Computed values

Hf2Nb3Mo (space group Cmmm) by DFT-LDA -> density of states within about 0.4 eV of the Fermi level 1.170 states/eV per atom
LaScGa$_2$ (space group Cmmm, No. 65) by r2SCAN meta-GGA -> density of states within about 0.4 eV of the Fermi level 0.581 states/eV per atom